DFT results

Within LDA on r²SCAN+rVV10 geometries, a substrate-free (100) film of beta-Ga₂O₃ (C2/m) made up of 6 cationic layers (indexed on a 12.2 × 3.0 × 5.8 Å cell, 2×1 cell, bare, doped with 1 Mg for Ga and 1 interstitial H per 35 Å² cell, dopants in the outermost cation layer) (remark: the same calculation in r2SCAN+rVV10 missed its lab check) is found to have a Mg dopant segregation energy from the center of the film (negative favors segregation) of -0.406 eV per Mg.
an unsupported (100) nanosheet comprising 6 cationic layers of orthorhombic Pca21-HfO₂ (polar axis: c, supercell: 1×2 (51 Å²), surfaces: bare, defects per supercell: 1 Mg_Hf + 1 V_O, dopant position: second cation layer) was studied in LDA on r²SCAN+rVV10 geometries (remark: the same calculation in r2SCAN+rVV10 missed its lab check; the doped film is only metastable with the dopants in the middle; includes a rearrangement of a face with the dopants in the middle), where its Mg dopant segregation energy from the center of the film (negative favors segregation) equals -0.733 eV per Mg.